DFT results

Calculations on BeHg<sub>3</sub>S<sub>4</sub> in I-42m, No. 121 with DFT-PBEsol yield a formation energy of -0.38 eV/atom.